First-principles data

Within PET-OMat-S (machine-learned potential), TiPt$_{4}$Al$_{3}$ [P4/mmm, no. 123] is found to have an elastic stiffness coefficient c$_{44}$ of 60.41 GPa, a Poisson's ratio ν$_{H}$ in the Hill approximation of 0.380, a polycrystalline longitudinal sound velocity of 4.415 km/s, a S-wave velocity of the polycrystalline material of 1.941 km/s and a Debye temperature from elastic wave velocities of 263.9 K. Within PET-OMat-S (machine-learned potential), BaSrAu2 [P4/mmm] is found to have an elastic stiffness coefficient c$_{44}$ of 11.79 GPa, a Poisson's ratio ν$_{H}$ in the Hill approximation of 0.324, a polycrystalline longitudinal sound velocity of 2.473 km/s, a S-wave velocity of the polycrystalline material of 1.261 km/s and a Debye temperature from elastic wave velocities of 134.4 K. Mg$_{4}$SnS$_{4}$Te [R3m, no. 160] was studied in PET-OMat-S (machine-learned potential), where its elastic stiffness coefficient c$_{44}$ equals 38.44 GPa, its Poisson's ratio ν$_{H}$ in the Hill approximation equals 0.245, its polycrystalline longitudinal sound velocity equals 5.310 km/s, its S-wave velocity of the polycrystalline material equals 3.084 km/s and its Debye temperature from elastic wave velocities equals 370.5 K. Within MACE-MPA-0 (machine-learned potential), Hf$_{2}$GaP [P6$_{3}$/mmc, no. 194] is found to have an elastic stiffness coefficient c$_{44}$ of 101.6 GPa, a Poisson's ratio ν$_{H}$ in the Hill approximation of 0.265, a polycrystalline longitudinal sound velocity of 4.513 km/s, a S-wave velocity of the polycrystalline material of 2.553 km/s and a Debye temperature from elastic wave velocities of 315.6 K.